Calculated properties

r2SCAN run on a-InGaZnO4 obtained at a quenching rate of 3 K ps⁻¹, Zn atom (bonded to 4 O and 1 H; to 4 O without the defect; 1.85 Å from the defect) at an O vacancy holding two H (charge 0; as two H on metals; the missing O was bonded to 3 Ga; nearest metals Ga at 1.6 Å, Ga at 2.1 Å, Ga at 2.8 Å, Ga at 2.9 Å and Zn at 3.3 Å) (remark: such values missed their lab check; a learned potential made the glass; includes a lasting rearrangement of the glass; the sign means little, as η is near 1) finished: quadrupole coupling C_Q of ⁶⁷Zn = -13.9 MHz, field-gradient asymmetry η = 0.95